First-principles data

With HSE06, we obtain for oxygen substituting for nitrogen (site 2 of 3) in Mg₃CrN₄ (space group No. 31) (1 in 16) a substitutional energy of -3.51 eV. With r²SCAN, we obtain for zirconium substituting for titanium in HfTi₂B₄ (space group No. 71) (1 in 10) a substitutional energy of 0.63 eV. With MACE-MPA-0 (machine-learned potential), we obtain for Cu substituting for Ru (site 2 of 3) in La2Ru3CoGa4 (space group C222) (1 in 9) a substitutional energy of 0.02 eV. Calculations on selenium substituting for sulfur (site 1 of 3) in Cu₃PS₄ (space group No. 31) (1 in 16) with r²SCAN yield a substitutional energy of 0.48 eV. Calculations on gallium substituting for zinc (10-fold site) in LuZn₁₂ (space group No. 12) (1 in 24) with HSE06 yield a substitutional energy of 0.17 eV. Calculations on sodium substituting for rubidium (8-fold site) in Rb₃MgH₅ (space group No. 140) (1 in 12) with r2SCAN+rVV10 (remark: doubtful: it includes the strain energy of another functional's geometry) yield a substitutional energy of 0.43 eV. With HSE06, we obtain for gallium substituting for indium in Ca₂Zn₃In (space group No. 8) (1 in 4) a substitutional energy of -0.06 eV. Calculations on zinc substituting for boron in LiBC (space group No. 194) (1 in 18) with r²SCAN yield a substitutional energy of 5.27 eV.